HSE06 hybrid DFT predicts that vanadium (V, which isn't a vacancy) on La's site in hexagonal La2O3 (P-3m1) (charge 0, spin 1, about C3v symmetry, nucleus: La with 7 O at 2.34 to 2.73 Å, 3.39 Å from the atom with the most spin, mean of 3 alike) (remark: hardly checked against measurements for such a metal; the isotropic part lacks core polarization) has an isotropic ¹³⁹La hyperfine coupling a of 12.2 MHz and an axial ¹³⁹La hyperfine coupling b (A∥ = a + 2b) of 0.45 MHz.